ωB97M-V//ωB97X-D3(BJ) predicts that gaseous PdF(hfac) (name: fluoro(hexafluoroacetylacetonato)palladium) has an E(cation//cation) − E(cation//neutral) of -0.34 eV and an energy change of the anion on relaxation from the neutral geometry of -0.67 eV.
ωB97M-V//ωB97X-D3(BJ) predicts that gaseous Y(NHMe)3 (name: tris(methylamido)yttrium) has an E(cation//cation) − E(cation//neutral) of -0.58 eV.
ωB97M-V//ωB97X-D3(BJ) predicts that gaseous CrCp(CO)(NO) (name: carbonyl(cyclopentadienyl)(nitrosyl)chromium) (remark: spin-contaminated; a ground state's spin is unsure) has an E(cation//cation) − E(cation//neutral) of -0.25 eV.
ωB97M-V//ωB97X-D3(BJ) gives gaseous InCp3 (name: tris(cyclopentadienyl)indium) an E(cation//cation) − E(cation//neutral) of -0.57 eV.
ωB97M-V//ωB97X-D3(BJ) gives gaseous CrO2Et2 (name: diethyldioxochromium) an E(cation//rearranged cation) − E(cation//neutral) of -2.66 eV and an energy change of the anion on relaxation from the neutral geometry of -0.50 eV.
ωB97M-V//ωB97X-D3(BJ) predicts that gaseous SeCl(OtBu) (name: (tert-butoxo)chloroselenium) (remark: the ion is at best metastable) has an E(cation//cation) − E(cation//neutral) of -0.28 eV.
ωB97M-V//ωB97X-D3(BJ) gives gaseous TeMe(OSiMe3) (name: methyl(trimethylsiloxo)tellurium) an E(cation//cation) − E(cation//neutral) of -0.34 eV.
ωB97M-V//ωB97X-D3(BJ) gives gaseous AsH(NEtMe)2 (name: bis(ethylmethylamino)arsine) an E(cation//cation) − E(cation//neutral) of -0.48 eV.
ωB97M-V//ωB97X-D3(BJ) gives gaseous LaCl2(OtBu) (name: (tert-butoxo)dichlorolanthanum) an E(cation//cation) − E(cation//neutral) of -0.81 eV and an energy change of the anion on relaxation from the neutral geometry of -0.08 eV.
ωB97M-V//ωB97X-D3(BJ) gives gaseous Cu(thd)2 (name: bis(2,2,6,6-tetramethyl-3,5-heptanedionato)copper) (remark: a ground state's spin is unsure) an E(cation//cation) − E(cation//neutral) of -0.42 eV.